Simulation summary

1. AsGa6P5 in P3m1: DFT-LDA computed energy gap 0.79 eV
2. N4NbTi2V in Pmmm: MS2 computed energy gap 0.00 eV
3. FeMg2O6, two-dimensional structure: DFT (PBE) computed energy gap 0.00 eV
4. Cd2Cl3Ge2N3 in R3: r2SCAN+D3(BJ) computed energy gap 1.45 eV